## Na2TiMoO6 (No. 146)
HSE06 results
calculated energy band gap: 3.3 eV

## GeSi5 (P3m1)
HSE06 results
calculated energy band gap: 1.2 eV

## Y$_3$ScO$_6$ (R3)
LDA results
calculated energy band gap: 4.5 eV

## ordered Ga$_{0.5}$Al$_{0.5}$As (Cm), ordered, space group Cm
PBE+D3(BJ) results
calculated energy band gap: 0.7 eV

## Zr$_2$GeSiO$_8$ (Cmmm)
HSE06@PBE results
calculated energy band gap: 3.1 eV

## SnZrSe$_4$ (P$\bar{3}$m1)
PBE+D3(BJ) results
calculated energy band gap: 0.2 eV

## W$_2$MoGe$_2$Si$_4$ (Cm), -4.5% uniaxial deformation along [010], cell otherwise fixed
rev-vdW-DF2 results
calculated energy band gap: 0.0 eV

## SnHfO4 (Pnc2)
revPBE results
calculated energy band gap: 3.2 eV